Computed values

When tetragonal LiAgGa₂S₄ (I-42m) ((001)-plane biaxial strain: +1.2%) is calculated with SevenNet-l3i5 (machine-learned potential), the E_strained − E_unstrained is 1.307 meV/atom and the mean in-plane stress σ∥ (positive = tensile) is 0.824 GPa.

We ran PBEsol on orthorhombic CsCuSe (Cmcm) (+1.2% [100] uniaxial strain) and found that its E_strained − E_unstrained is 0.282 meV/atom and its uniaxial tensile stress (negative in compression) is 0.214 GPa.

We ran r2SCAN on hexagonal barium bromide (P-62m) (-1.5% [1-100] uniaxial strain) and found that its E_strained − E_unstrained is 0.766 meV/atom and its uniaxial tensile stress (negative in compression) is -0.475 GPa.

When Ga7AlS8 (P3m1) (-0.5% uniaxial strain along [11-20]) is calculated with rVV10, the E_strained − E_unstrained is 0.173 meV/atom and the uniaxial tensile stress (negative in compression) is -0.496 GPa.

When In2AlGaP2Sb2 (Cm) (-2.4% biaxial strain in the (010) plane) is calculated with r2SCAN, the E_strained − E_unstrained is 12.72 meV/atom and the mean in-plane stress σ∥ (positive = tensile) is -3.176 GPa.

When φ-AgIn2 (I4/mcm) (-2% biaxial strain in the (001) plane) is calculated with PET-MAD-S 1.6 (machine-learned potential), the E_strained − E_unstrained is 4.131 meV/atom and the mean in-plane stress σ∥ (positive = tensile) is -1.512 GPa.

When hexagonal Mg₃BN₃ (magnesium boron nitride) (P6₃/mmc) ((11-20)-plane biaxial strain: +1%) is calculated with PET-OMat-S (machine-learned potential), the E_strained − E_unstrained is 1.374 meV/atom and the mean in-plane stress σ∥ (positive = tensile) is 1.749 GPa.

When tetragonal Au₃Cu (I4/mmm) ((100) in-plane biaxial strain of +2.4%, no out-of-plane cell relaxation) is calculated with EAM (force field), the E_strained − E_unstrained is 20.55 meV/atom and the mean in-plane stress σ∥ (positive = tensile) is 7.827 GPa.